Calculated properties

When ScTiMn4 in F-43m (-3% biaxial strain in the (111) plane) is calculated with mBEEF (remark: doubtful), the density of states within about 0.2 eV of the Fermi level is 0.858 states/eV per atom, the spin polarisation near the Fermi level is 31.33 % and the largest spin moment on one atom is 2.583 μB. When cubic Ir2 Li1 in No. 227 is calculated with AM05+U, the density of states within about 0.2 eV of the Fermi level is 1.661 states/eV per atom, the elastic constant C11 is 179.1 GPa, the elastic constant C12 is 192.5 GPa and the elastic constant C44 is 71.26 GPa. When hexagonal Au5 Mn1 in No. 189 (+4.5% [0001]/[1$\bar{1}$00] shear strain) is calculated with HSE06, the density of states within about 0.2 eV of the Fermi level is 0.261 states/eV per atom, the spin polarisation near the Fermi level is -11.99 %, the largest spin moment on one atom is 4.613 μB, the energy relative to the unstrained cell is 2.203 meV/atom and the shear stress is 0.934 GPa. When Pd3GeSi2 in P4/mmm is calculated with HSE06, the density of states within about 0.2 eV of the Fermi level is 0.308 states/eV per atom. We ran PBEsol on MnP-type tungsten phosphide in No. 62 and found that its density of states within about 0.2 eV of the Fermi level is 0.403 states/eV per atom. We ran PBEsol on LaAg2Al2 in I4/mmm and found that its density of states within about 0.2 eV of the Fermi level is 0.640 states/eV per atom, its shear modulus (Hill average) is 30.92 GPa, its Young's modulus (Hill average) is 82.67 GPa, its elastic constant C11 is 129.6 GPa, its elastic constant C12 is 45.60 GPa and its elastic constant C13 is 74.41 GPa. We ran HSE12s on monoclinic Li1 O8 in No. 5 (remark: doubtful: it relaxed to a cell whose proportions differ from the given one's by over 8%) and found that its density of states within about 0.2 eV of the Fermi level is 0.212 states/eV per atom. We ran r2SCAN on HfZrS3Te in P3m1 and found that its density of states within about 0.2 eV of the Fermi level is 0.236 states/eV per atom. When rhombohedral Au2 In1 Sb1 in No. 166 (uniaxially strained by +1.6% along [1$\bar{1}$00]) is calculated with mBEEF, the density of states within about 0.2 eV of the Fermi level is 0.429 states/eV per atom, the mean Fermi velocity is 11.25 10⁵ m/s, the energy relative to the unstrained cell is 0.478 meV/atom and the uniaxial stress, positive in tension is 0.486 GPa. When orthorhombic La2 Pt3 Si1 in No. 25 is calculated with PBEsol, the density of states within about 0.2 eV of the Fermi level is 0.559 states/eV per atom, the shear modulus (Hill average) is 26.40 GPa, the Young's modulus (Hill average) is 73.50 GPa, the Drude plasma energy (mean over directions) is 3.535 eV, the resistivity times mean free path, ρλ (mean over directions) is 18.11 10⁻¹⁶ Ω m² and the Poisson's ratio (Hill average) is 0.392. We ran optB86b-vdW on tetragonal Hf2 Ru1 in No. 123 and found that its density of states within about 0.2 eV of the Fermi level is 0.702 states/eV per atom. We ran r²SCAN-L on tetragonal Ga2 Ni1 V1 in No. 123 and found that its density of states within about 0.2 eV of the Fermi level is 0.540 states/eV per atom and its mean Fermi velocity is 3.453 10⁵ m/s. We ran r2SCAN on tetragonal La1 Ni1 P2 Rh1 in No. 119 and found that its density of states within about 0.2 eV of the Fermi level is 0.731 states/eV per atom, its Drude plasma energy (mean over directions) is 3.895 eV, its Drude plasma energy (in the basal plane) is 3.210 eV, its Drude plasma energy (along c) is 4.992 eV, its resistivity times mean free path, ρλ (mean over directions) is 13.58 10⁻¹⁶ Ω m² and its resistivity times mean free path, ρλ (in the basal plane) is 16.80 10⁻¹⁶ Ω m². When cubic Al1 Rh7 in No. 225 is calculated with LDA, the density of states within about 0.2 eV of the Fermi level is 0.987 states/eV per atom. We ran HSE06 on L10 VIr in P4/mmm (+3.6% shear strain between [110] and [001]) and found that its density of states within about 0.2 eV of the Fermi level is 0.762 states/eV per atom, its mean Fermi velocity is 5.894 10⁵ m/s, its energy relative to the unstrained cell is 8.936 meV/atom and its shear stress is 5.980 GPa. We ran r²SCAN+SOC on Lu3S2 in R-3m and found that its density of states within about 0.2 eV of the Fermi level is 0.673 states/eV per atom. When cubic Co1 Cu1 Pt1 Ti1 in No. 216 is calculated with HISS, the density of states within about 0.2 eV of the Fermi level is 0.128 states/eV per atom. When Cr3Ge in Pm-3n (-1.5% biaxial strain in the (111) plane) is calculated with LDA, the density of states within about 0.2 eV of the Fermi level is 0.748 states/eV per atom. When orthorhombic Ge1 Pt5 Si3 in No. 38 is calculated with r2SCAN, the density of states within about 0.2 eV of the Fermi level is 0.333 states/eV per atom. We ran MS-B86bl on B1 cadmium selenide (+2% (001) biaxial strain) and found that its density of states within about 0.2 eV of the Fermi level is 0.250 states/eV per atom, its mean Fermi velocity is 3.456 10⁵ m/s, its energy relative to the unstrained cell is 5.454 meV/atom and its mean in-plane stress, positive in tension is 1.999 GPa. We ran PBEsol on orthorhombic Ge2 La2 Nb1 Zr1 in No. 71 and found that its density of states within about 0.2 eV of the Fermi level is 0.922 states/eV per atom, its shear modulus (Hill average) is 28.53 GPa, its Young's modulus (Hill average) is 75.40 GPa, its Poisson's ratio (Hill average) is 0.322, its longitudinal speed of sound in a polycrystal is 3.887 km/s and its transverse speed of sound in a polycrystal is 1.993 km/s. We ran PBEsol on tetragonal Cu1 Ge2 Pd1 Sc1 in No. 119 (-3.6% (001) biaxial strain) and found that its density of states within about 0.2 eV of the Fermi level is 0.393 states/eV per atom, its energy relative to the unstrained cell is 21.44 meV/atom and its mean in-plane stress, positive in tension is -6.097 GPa. When monoclinic Al3 Ca1 Ge1 in No. 8 is calculated with LDA, the density of states within about 0.2 eV of the Fermi level is 0.480 states/eV per atom. When tetragonal Te1 Y1 Zr1 in No. 129 (at the lattice parameters of ScZrTe) is calculated with PBEsol, the density of states within about 0.2 eV of the Fermi level is 0.541 states/eV per atom, the Drude plasma energy (mean over directions) is 3.679 eV, the Drude plasma energy (in the basal plane) is 4.185 eV, the Drude plasma energy (along c) is 2.358 eV, the resistivity times mean free path, ρλ (mean over directions) is 18.32 10⁻¹⁶ Ω m² and the resistivity times mean free path, ρλ (in the basal plane) is 15.06 10⁻¹⁶ Ω m².